Computed values

Calculations on the (112) surface of NbAu3 in I4/mmm with r2SCAN+rVV10 yield a work function of 4.90 eV.

With DFT (r2SCAN), we obtain for monoclinic ScTi4N5(101) surface in C2/m, No. 12 a work function of 2.58 eV.

Calculations on triclinic Pd13Ge2(212) surface in P-1, No. 2 with DFT (r2SCAN) yield a work function of 5.03 eV.

With r2SCAN+rVV10, we obtain for orthorhombic TlSn2Se3(011) surface in Immm, No. 71 a work function of 4.14 eV.